Computed values

formula	system	method	result
SiH3 adsorbed on the clean Rh(111) surface	coverage 1.01 per nm², reacted: split into SiH (on Rh) and 2 × H (on Rh), 2 Si-H bonds opened	RPBE	minimum Si-Rh distance between adsorbate Si and surface Rh 2.31 Å
SiCl2 adsorbed on Si-terminated MnP-type RhSi(011) (axes b < a < c)	-	rev-vdW-DF2	nearest surface Rh distance from adsorbate Si 2.33 Å; longest Cl-Si bond length in the adsorbate 2.10 Å